HSE06 run on Cu2 In3 [P-3m1, trigonal], cadmium-on-indium substitution (11-fold site), 1 in 18 (remark: doubtful: it includes the strain energy of another functional's geometry) finished: substitution energy = -0.21 eV
PET-OMAD-S (machine-learned potential) run on SrSnO3 [Imma], Hf substituting for Sr, 1 in 8 finished: substitution energy = 1.43 eV
LDA run on Cd1 In1 Sb1 Te1 [R3m, rhombohedral] finished: calculated gap between filled and empty levels = 0.000 eV
LDA run on (110) Al1 Co1 Ti1 V1 surface [F-43m, cubic], 10.5 Å film finished: largest spin moment on one atom = 1.738 μB